Calculated properties

With LAK on r²SCAN geometries, we obtain for an O atom (bonded to 1 In and 2 Ga; 2.97 Å from the defect) at an O vacancy holding one H (charge -1; as H on metal; the missing O was bonded to 3 Ga; nearest metals Ga at 1.4 Å, Ga at 1.9 Å, Ga at 2.0 Å, Ga at 3.2 Å and Ga at 3.5 Å) in amorphous InGaO_x (In/Ga = 1/5) (remark: such values missed their lab check; a learned potential made the glass; metals trap two of the electrons, and in HSE06 such forms are almost never as stable as charge +1) a quadrupole coupling C_Q of ¹⁷O of 4.81 MHz.
With HSE06 on r²SCAN geometries, we obtain for an O atom (bonded to 3 In and 1 Ga; 2.75 Å from the defect) at an O vacancy (charge +2; the missing O was bonded to 2 In and 1 Ga; nearest metals Ga at 2.0 Å, In at 2.3 Å, In at 2.5 Å, Ga at 2.7 Å and In at 3.0 Å) in amorphous InGaO_x (In/Ga = 2/1) (remark: such values missed their lab check; a learned potential made the glass; the sign means little, as η is near 1) a quadrupole coupling C_Q of ¹⁷O of 2.74 MHz.
Calculations on an O atom (bonded to 1 In and 3 Zn at 1.96 to 2.18 Å) in amorphous InZnO_x (In/Zn = 1/2) (pristine, quenched model 4) with r²SCAN (remark: such values missed their lab check; a learned potential made the glass) yield a quadrupole coupling C_Q of ¹⁷O of -2.14 MHz and a field-gradient asymmetry η of 0.56.
With LAK on r²SCAN geometries, we obtain for an O atom (bonded to 1 Ga and 3 Zn; 3.45 Å from the defect) at interstitial H (charge -1; as a hydroxyl; nearest metals Zn at 2.5 Å, Ga at 2.7 Å, Zn at 2.7 Å, In at 2.9 Å and In at 2.9 Å) in In-Ga-Zn oxide (amorphous, 2:1:3 metal atomic ratio) (remark: such values missed their lab check; a learned potential made the glass; it may ionize in a larger cell; metals trap two of the electrons, and in HSE06 such forms are almost never as stable as charge +1; includes a lasting rearrangement of the glass) a quadrupole coupling C_Q of ¹⁷O of -2.57 MHz.
Calculations on an O atom (bonded to 3 In and 1 Ga at 1.83 to 2.65 Å) in In-Ga-Zn oxide (amorphous, 5:1:6 metal atomic ratio) (pristine, quenched model 5) with r²SCAN (remark: such values missed their lab check; a learned potential made the glass) yield a quadrupole coupling C_Q of ¹⁷O of 3.50 MHz and a field-gradient asymmetry η of 0.85.
With r²SCAN, we obtain for an O atom (bonded to 2 Ga and 1 Zn; 2.76 Å from the defect) (the lower in coupling of 2 such) at an O vacancy holding one H (charge -1; as H on metal; the missing O was bonded to 2 Ga and 1 Zn; nearest metals Zn at 1.8 Å, Ga at 1.8 Å, Ga at 2.4 Å, Ga at 3.0 Å and Ga at 3.2 Å) in amorphous Ga-Zn oxide (Ga:Zn = 2:1) (remark: such values missed their lab check; a learned potential made the glass; it may ionize in a larger cell; metals trap two of the electrons) a quadrupole coupling C_Q of ¹⁷O of 4.17 MHz and a field-gradient asymmetry η of 0.36.
With HSE06 on r²SCAN geometries, we obtain for an O atom (bonded to 4 Zn; 3.10 Å from the defect) at two interstitial H from a split H2 (charge 0; as one H on metal and a hydroxyl; the metals nearest to either H are Zn at 1.6 Å, Zn at 1.7 Å, In at 2.6 Å, Zn at 2.6 Å and In at 2.6 Å) in amorphous InZnO_x (In/Zn = 2/1) (remark: such values missed their lab check; a learned potential made the glass) a quadrupole coupling C_Q of ¹⁷O of 2.63 MHz.
With LAK on r²SCAN geometries, we obtain for an O atom (bonded to 4 In; 2.95 Å from the defect) at interstitial H (charge -1; as H on metal; nearest metals In at 1.9 Å, In at 1.9 Å, In at 2.8 Å, Ga at 3.0 Å and Ga at 3.1 Å) in In-Ga-Zn oxide (amorphous, 2:3:1 metal atomic ratio) (remark: such values missed their lab check; a learned potential made the glass; usually not the lowest form at this charge; includes a lasting rearrangement of the glass) a quadrupole coupling C_Q of ¹⁷O of 3.99 MHz.
With HSE06 on r²SCAN geometries, we obtain for an O atom (bonded to 2 In and 2 Ga at 1.85 to 2.25 Å) in amorphous In-Ga oxide (In:Ga = 1:2) (defect-free, quenched sample 4) (remark: such values missed their lab check; a learned potential made the glass) a quadrupole coupling C_Q of ¹⁷O of 2.17 MHz.
With HSE06 on r²SCAN geometries, we obtain for an O atom (bonded to 2 In and 2 Zn at 1.96 to 2.22 Å) in amorphous InZnO_x (In/Zn = 1/1) (pristine, quenched model 6) (remark: such values missed their lab check; a learned potential made the glass; the sign means little, as η is near 1) a quadrupole coupling C_Q of ¹⁷O of 2.09 MHz.
With HSE06 on r²SCAN geometries, we obtain for an O atom (bonded to 4 In; 3.13 Å from the defect) at an O vacancy with one H 2.7 Å away (charge -1; as H on metal; the missing O was bonded to 2 In and 1 Ga; the metals nearest to the vacant site are In at 1.5 Å, Ga at 1.7 Å, In at 2.9 Å, Zn at 3.2 Å and In at 3.3 Å) in In-Ga-Zn oxide (amorphous, 3:1:1 metal atomic ratio) (remark: such values missed their lab check; a learned potential made the glass; metals trap two of the electrons, and in HSE06 such forms are almost never as stable as charge +1; includes a lasting rearrangement of the glass) a quadrupole coupling C_Q of ¹⁷O of 3.18 MHz.
With HSE06 on r²SCAN geometries, we obtain for an O atom (bonded to 2 In and 2 Zn; 3.76 Å from the defect) at an O vacancy with one H 3.2 Å away (charge -1; as H on metal; the missing O was bonded to 1 In, 1 Ga and 2 Zn; the metals nearest to the vacant site are Ga at 1.5 Å, In at 1.9 Å, Zn at 2.2 Å, In at 3.0 Å and In at 3.6 Å) in In-Ga-Zn oxide (amorphous, 2:1:2 metal atomic ratio) (remark: such values missed their lab check; a learned potential made the glass; metals trap two of the electrons, and in HSE06 such forms are almost never as stable as charge +1) a quadrupole coupling C_Q of ¹⁷O of -2.05 MHz.
Calculations on an O atom (bonded to 3 Ga; 2.90 Å from the defect) at an O vacancy holding one H (charge +1; as H on metal; the missing O was bonded to 1 In, 1 Ga and 1 Zn; nearest metals Ga at 2.1 Å, Zn at 2.1 Å, In at 2.7 Å, Ga at 2.7 Å and Zn at 3.1 Å) in In-Ga-Zn oxide (amorphous, 1:4:1 metal atomic ratio) with r²SCAN (remark: such values missed their lab check; a learned potential made the glass; the sign means little, as η is near 1) yield a quadrupole coupling C_Q of ¹⁷O of 4.06 MHz and a field-gradient asymmetry η of 0.90.
Calculations on an O atom (bonded to 1 In and 2 Ga; 3.57 Å from the defect) at an O vacancy holding two H (charge +2; as one H on metal and a hydroxyl; the missing O was bonded to 1 In and 2 Zn; nearest metals Zn at 1.9 Å, Zn at 2.0 Å, In at 2.1 Å, In at 3.3 Å and Ga at 3.4 Å) in In-Ga-Zn oxide (amorphous, 3:1:2 metal atomic ratio) with LAK on r²SCAN geometries (remark: such values missed their lab check; a learned potential made the glass) yield a quadrupole coupling C_Q of ¹⁷O of 3.92 MHz.
With r²SCAN, we obtain for an O atom (bonded to 3 Ga; 3.25 Å from the defect) at an O vacancy with one H 3.9 Å away (charge -1; as H on metal; the missing O was bonded to 2 Ga and 2 Zn; the metals nearest to the vacant site are Ga at 1.4 Å, Ga at 1.7 Å, Ga at 2.1 Å, Ga at 3.0 Å and Ga at 3.6 Å) in amorphous GaZnO_x (Ga/Zn = 5/1) (remark: such values missed their lab check; a learned potential made the glass; metals trap two of the electrons; the sign means little, as η is near 1) a quadrupole coupling C_Q of ¹⁷O of -4.25 MHz and a field-gradient asymmetry η of 0.90.
Calculations on an O atom (bonded to 1 Ga and 2 Zn; 2.90 Å from the defect) at interstitial H (charge -1; as H on metal; nearest metals Ga at 1.6 Å, Zn at 2.9 Å, Zn at 3.1 Å, Ga at 3.2 Å and Zn at 3.4 Å) in amorphous GaZnO_x (Ga/Zn = 1/2) with LAK on r²SCAN geometries (remark: such values missed their lab check; a learned potential made the glass; usually not the lowest form at this charge) yield a quadrupole coupling C_Q of ¹⁷O of 5.01 MHz.